Simulation summary

With r2SCAN+rVV10, we obtain for Ir6 cluster on defective freestanding 1L-MoS2, with 1 of every 16 top-face S atoms missing (lowest form found, unreacted with the surface) (remark: this method missed its lab check) an energy per atom relative to the bulk metal of 2.34 eV and a per-atom atomisation energy of the adsorbed cluster into gas-phase atoms, leaving the clean slab of 5.24 eV.
With rev-vdW-DF2, we obtain for a cluster of 2 Pt atoms on adsorbate-free Si(100) in the p(2×2) buckled-dimer reconstruction (lowest form found, including any reaction with the surface) (remark: the same calculation in r2SCAN+rVV10 missed its lab check; it reacts with the surface, and a lower structure may well be missing) an energy per atom relative to the bulk metal of 0.34 eV.